We ran r2SCAN on Be2BCN [Pmmn] and found that its total magnetic moment per atom is 0.00 μ_B/atom. We ran r2SCAN on YSc4N5 [P6_3/mmc] and found that its E_form is -2.07 eV atom⁻¹. We ran r2SCAN on ScTiTa2B8 [Pmmm] and found that its bulk elastic modulus is 275 GPa. When Fe2F7 [R-3] is calculated with r2SCAN+U, the calculated smallest valence-to-conduction band separation at the same k-point is 3.47 eV.